Sr8PtSi2O14 (C2) was studied in a search for surface states (r²SCAN) (remark: may differ on a face or cut of like energy), where its theoretical in-gap extent of unoccupied surface states below the bulk CBM equals 0.09 eV, its theoretical extent of occupied surface states into the band gap equals 0.00 eV and its theoretical combined extension of occupied and unoccupied surface states into the gap equals 0.09 eV.

Within a search for surface states (r²SCAN), SnGe₃O₈ (Immm, #71) (remark: may differ on a face or cut of like energy) is found to have a theoretical in-gap extent of unoccupied surface states below the bulk CBM of 0.06 eV, a theoretical extent of occupied surface states into the band gap of 0.42 eV and a theoretical combined extension of occupied and unoccupied surface states into the gap of 0.49 eV.

Within a search for surface states (r²SCAN), CaZrN₂ (R-3m, #166) is found to have a theoretical in-gap extent of unoccupied surface states below the bulk CBM of 0.00 eV, a theoretical extent of occupied surface states into the band gap of 0.05 eV and a theoretical combined extension of occupied and unoccupied surface states into the gap of 0.05 eV.

Ag3PS4 (Pmn21) was studied in a search for surface states (r²SCAN) (remark: may differ on a face or cut of like energy), where its theoretical in-gap extent of unoccupied surface states below the bulk CBM equals 0.00 eV, its theoretical extent of occupied surface states into the band gap equals 0.00 eV and its theoretical combined extension of occupied and unoccupied surface states into the gap equals 0.00 eV.

SnSb12O20 (I23) was studied in a search for surface states (r²SCAN) (remark: a learned potential puts a cut that couldn't be used 0.08 J/m² lower; the crystal distorts in a learned potential), where its theoretical in-gap extent of unoccupied surface states below the bulk CBM equals 0.10 eV, its theoretical extent of occupied surface states into the band gap equals 0.00 eV and its theoretical combined extension of occupied and unoccupied surface states into the gap equals 0.10 eV.

Mg₂GaSbN₄ (Pmn2₁, #31) was studied in a search for surface states (r²SCAN+rVV10) (remark: may differ on a face or cut of like energy), where its theoretical in-gap extent of unoccupied surface states below the bulk CBM equals 0.00 eV, its theoretical extent of occupied surface states into the band gap equals 0.12 eV and its theoretical combined extension of occupied and unoccupied surface states into the gap equals 0.12 eV.

Within a search for surface states (r²SCAN), Cu₄CdZnGe₂S₈ (P-42m, #111) is found to have a theoretical in-gap extent of unoccupied surface states below the bulk CBM of 0.00 eV, a theoretical extent of occupied surface states into the band gap of 0.00 eV and a theoretical combined extension of occupied and unoccupied surface states into the gap of 0.00 eV.

Cu₂In₂TeS₃ (C2, #5) was studied in a search for surface states (r²SCAN) (remark: may differ on a face or cut of like energy; a narrow gap among heavy atoms, without spin-orbit coupling), where its theoretical in-gap extent of unoccupied surface states below the bulk CBM equals 0.00 eV, its theoretical extent of occupied surface states into the band gap equals 0.00 eV and its theoretical combined extension of occupied and unoccupied surface states into the gap equals 0.00 eV.

Within a search for surface states (r²SCAN+rVV10), BaCu₂Te₂ (Pnma, #62) (remark: may differ on a face or cut of like energy) is found to have a theoretical in-gap extent of unoccupied surface states below the bulk CBM of 0.00 eV, a theoretical extent of occupied surface states into the band gap of 0.00 eV and a theoretical combined extension of occupied and unoccupied surface states into the gap of 0.00 eV.

Sr2MgTeO6 (C2/m) was studied in a search for surface states (r²SCAN) (remark: may differ on a face or cut of like energy), where its theoretical in-gap extent of unoccupied surface states below the bulk CBM equals 0.32 eV, its theoretical extent of occupied surface states into the band gap equals 0.13 eV and its theoretical combined extension of occupied and unoccupied surface states into the gap equals 0.45 eV.

Within a search for surface states (r²SCAN), MgSn₂O₅ (Cmcm, #63) is found to have a theoretical in-gap extent of unoccupied surface states below the bulk CBM of 0.00 eV, a theoretical extent of occupied surface states into the band gap of 0.07 eV and a theoretical combined extension of occupied and unoccupied surface states into the gap of 0.07 eV.

Within a search for surface states (r²SCAN), PtGeS (Pca2₁, #29) is found to have a theoretical in-gap extent of unoccupied surface states below the bulk CBM of 0.18 eV, a theoretical extent of occupied surface states into the band gap of 0.21 eV and a theoretical combined extension of occupied and unoccupied surface states into the gap of 0.39 eV.

Within a search for surface states (r²SCAN), LiNbO3-type ZnTiO₃ (remark: a learned potential puts a cut that couldn't be used 0.18 J/m² lower) is found to have a theoretical in-gap extent of unoccupied surface states below the bulk CBM of 0.14 eV, a theoretical extent of occupied surface states into the band gap of 0.37 eV and a theoretical combined extension of occupied and unoccupied surface states into the gap of 0.51 eV.

Within a search for surface states (r²SCAN+rVV10), Ga4SnSb2Se (I-42m) (remark: may differ on a face or cut of like energy; a narrow gap among heavy atoms, without spin-orbit coupling) is found to have a theoretical in-gap extent of unoccupied surface states below the bulk CBM of 0.00 eV, a theoretical extent of occupied surface states into the band gap of 0.00 eV and a theoretical combined extension of occupied and unoccupied surface states into the gap of 0.00 eV.

InTa₃O₉ (C2/c, #15) was studied in a search for surface states (r²SCAN), where its theoretical in-gap extent of unoccupied surface states below the bulk CBM equals 1.13 eV, its theoretical extent of occupied surface states into the band gap equals 0.10 eV and its theoretical combined extension of occupied and unoccupied surface states into the gap equals 1.23 eV.

orthorhombic ZnGeN₂ was studied in a search for surface states (r²SCAN) (remark: may differ on a face or cut of like energy), where its theoretical in-gap extent of unoccupied surface states below the bulk CBM equals 0.08 eV, its theoretical extent of occupied surface states into the band gap equals 0.18 eV and its theoretical combined extension of occupied and unoccupied surface states into the gap equals 0.26 eV.

cubic Mg₂Ge was studied in a search for surface states (r²SCAN), where its theoretical in-gap extent of unoccupied surface states below the bulk CBM equals 0.00 eV, its theoretical extent of occupied surface states into the band gap equals 0.00 eV and its theoretical combined extension of occupied and unoccupied surface states into the gap equals 0.00 eV.

Ag₃AsS₄ (Pmn2₁, #31) was studied in a search for surface states (r²SCAN+rVV10), where its theoretical in-gap extent of unoccupied surface states below the bulk CBM equals 0.00 eV, its theoretical extent of occupied surface states into the band gap equals 0.13 eV and its theoretical combined extension of occupied and unoccupied surface states into the gap equals 0.13 eV.

Within a search for surface states (r²SCAN), Ga2SiTe (I-42d) is found to have a theoretical in-gap extent of unoccupied surface states below the bulk CBM of 0.28 eV, a theoretical extent of occupied surface states into the band gap of 0.00 eV and a theoretical combined extension of occupied and unoccupied surface states into the gap of 0.28 eV.

SrCaGe (Pnma, #62) was studied in a search for surface states (r²SCAN) (remark: may differ on a face or cut of like energy), where its theoretical in-gap extent of unoccupied surface states below the bulk CBM equals 0.35 eV, its theoretical extent of occupied surface states into the band gap equals 0.00 eV and its theoretical combined extension of occupied and unoccupied surface states into the gap equals 0.35 eV.

BaIn₂Sb₄ (Pnma, #62) was studied in a search for surface states (r²SCAN+rVV10) (remark: a narrow gap among heavy atoms, without spin-orbit coupling), where its theoretical in-gap extent of unoccupied surface states below the bulk CBM equals 0.00 eV, its theoretical extent of occupied surface states into the band gap equals 0.00 eV and its theoretical combined extension of occupied and unoccupied surface states into the gap equals 0.00 eV.

Within a search for surface states (r²SCAN), In5As3Se3 (Pmm2) (remark: a learned potential puts a cut that couldn't be used 0.10 J/m² lower) is found to have a theoretical in-gap extent of unoccupied surface states below the bulk CBM of 0.00 eV, a theoretical extent of occupied surface states into the band gap of 0.00 eV and a theoretical combined extension of occupied and unoccupied surface states into the gap of 0.00 eV.

SrTiN2 (P4/nmm) was studied in a search for surface states (r²SCAN), where its theoretical in-gap extent of unoccupied surface states below the bulk CBM equals 0.06 eV, its theoretical extent of occupied surface states into the band gap equals 0.00 eV and its theoretical combined extension of occupied and unoccupied surface states into the gap equals 0.06 eV.

Within a search for surface states (r²SCAN), Ca2Sn3O8 (C2/m) is found to have a theoretical in-gap extent of unoccupied surface states below the bulk CBM of 0.00 eV, a theoretical extent of occupied surface states into the band gap of 0.07 eV and a theoretical combined extension of occupied and unoccupied surface states into the gap of 0.07 eV.